## InCuZr₆ [Pm3̄]
DFT-HSE06 results
wavenumber of the lowest-lying optical phonon at the Brillouin zone centre (negative if imaginary): 91.08 1/cm

## Al₂Ga₃P₃N₂ [R3m]
PET-OMAD-S (machine-learned potential) results
wavenumber of the lowest-lying optical phonon at the Brillouin zone centre (negative if imaginary): 58.87 1/cm

## RuNaF₆ [R3̄], +1% biaxial strain in the (0001) plane
DFT-r2SCAN results
remark: doubtful: two programs disagree under PBEsol
wavenumber of the lowest-lying optical phonon at the Brillouin zone centre (negative if imaginary): 79.28 1/cm

## ThSeF2 [Pmmn]
SevenNet-0+D3(BJ) (machine-learned potential) results
wavenumber of the lowest-lying optical phonon at the Brillouin zone centre (negative if imaginary): 61.29 1/cm

## Al₂Ga₂As₃Sb [Cmm2], +1% uniaxial strain along [010]
GFN1-xTB (tight binding) results
wavenumber of the lowest-lying optical phonon at the Brillouin zone centre (negative if imaginary): 38.42 1/cm

## LuKTe₂ [R3̄m]
DFT-PBEsol results
wavenumber of the lowest-lying optical phonon at the Brillouin zone centre (negative if imaginary): 86.95 1/cm
direction-averaged optical dielectric constant: 7.014
n_∞ (orientational average): 2.648
linear birefringence (e-ray index minus o-ray index): -0.499

## Al₂AgMgSr [Imm2]
SevenNet-l3i5 (machine-learned potential) results
wavenumber of the lowest-lying optical phonon at the Brillouin zone centre (negative if imaginary): 79.54 1/cm

## In4PAs2Sb [I-42m]
DFT-r2SCAN results
wavenumber of the lowest-lying optical phonon at the Brillouin zone centre (negative if imaginary): 51.70 1/cm
direction-averaged lattice contribution to the thermal conductivity at 300 K: 15.64 W/m·K
300 K lattice thermal conductivity (LTC) transverse to the c axis: 15.77 W/m·K
phonon thermal conductivity along the c-axis at 300 K: 15.39 W/m·K
Tr(κ_L)/3 at 300 K with zero isotopic mass variance: 15.69 W/m·K

## TiNb₅ [C2/m]
DFT-PBEsol results
wavenumber of the lowest-lying optical phonon at the Brillouin zone centre (negative if imaginary): 108.3 1/cm

## AlAuV [P6₃/mmc]
DFT-r2SCAN results
remark: not the ground state
wavenumber of the lowest-lying optical phonon at the Brillouin zone centre (negative if imaginary): 78.89 1/cm

## GaAgMg₂Te₄ [I4̄2m]
HISS results
wavenumber of the lowest-lying optical phonon at the Brillouin zone centre (negative if imaginary): 43.49 1/cm

## SnSe [P3m1], -1.2% biaxial strain in the (0001) plane
r²SCAN+rVV10 results
wavenumber of the lowest-lying optical phonon at the Brillouin zone centre (negative if imaginary): 148.5 1/cm

## GaY₄PS₂ [P2/m]
DFT-PBEsol results
wavenumber of the lowest-lying optical phonon at the Brillouin zone centre (negative if imaginary): 102.2 1/cm
dimensionless electron–phonon coupling λ_el-ph: 0.201
electron mean free path (EMFP) at 300 K: 10.64 nm

## ZnAu₃Ag₂ [P4/mmm], on the lattice of Ag2Pd3Zn
DFT-PBEsol results
wavenumber of the lowest-lying optical phonon at the Brillouin zone centre (negative if imaginary): 67.30 1/cm

## CaSr₃Br₈ [I4/mmm], -1.5% uniaxial strain along [001]
DFT-PBEsol results
wavenumber of the lowest-lying optical phonon at the Brillouin zone centre (negative if imaginary): 21.60 1/cm

## IrCu2 [C2/m]
DFT-PBEsol results
wavenumber of the lowest-lying optical phonon at the Brillouin zone centre (negative if imaginary): 87.19 1/cm

## Cu₄PtAl [F4̄3m]
PET-OMAD-S (machine-learned potential) results
wavenumber of the lowest-lying optical phonon at the Brillouin zone centre (negative if imaginary): 33.39 1/cm

## TaCu₃S₃Te [R3m]
DFT-r2SCAN results
wavenumber of the lowest-lying optical phonon at the Brillouin zone centre (negative if imaginary): 79.47 1/cm

## HfZr2 [P6/mmm], -1% biaxial strain in the (0001) plane
rev-vdW-DF2 results
wavenumber of the lowest-lying optical phonon at the Brillouin zone centre (negative if imaginary): 84.48 1/cm

## Rh₂Y₂Mg [Immm], at 6 GPa
DFT-r2SCAN results
wavenumber of the lowest-lying optical phonon at the Brillouin zone centre (negative if imaginary): 117.8 1/cm

## Cd₆MgSeTe₆ [R3m]
DFT-r2SCAN results
wavenumber of the lowest-lying optical phonon at the Brillouin zone centre (negative if imaginary): 16.95 1/cm
direction-averaged lattice contribution to the thermal conductivity at 300 K: 4.033 W/m·K
300 K lattice thermal conductivity (LTC) transverse to the c axis: 4.276 W/m·K
phonon thermal conductivity along the c-axis at 300 K: 3.547 W/m·K
Tr(κ_L)/3 at 300 K with zero isotopic mass variance: 4.099 W/m·K

## Mg₄Na₂Cs₂SbAs₃ [I4mm]
DFT-PBEsol results
wavenumber of the lowest-lying optical phonon at the Brillouin zone centre (negative if imaginary): 52.11 1/cm

## Cu3AsS4 [Pmn21], +1% biaxial strain in the (100) plane
DFT-PBEsol results
wavenumber of the lowest-lying optical phonon at the Brillouin zone centre (negative if imaginary): 62.39 1/cm

## Co₂ZrP₂ [P3̄m1]
DFT-PBEsol results
wavenumber of the lowest-lying optical phonon at the Brillouin zone centre (negative if imaginary): 174.1 1/cm